First-principles data

| crystal | method | remark | log10(k_rev/s⁻¹) at 300 °C, per site at unit coverages |
|---|---|---|---|
| reaction cyclo[CH(Si)CHCHCHCH]* → (Cp)* + Si* on Si-terminated tetragonal MoSi2(112) | harmonic transition-state theory on rev-vdW-DF2 | this method missed its lab check on barriers; the surface itself rearranges | 9.7 |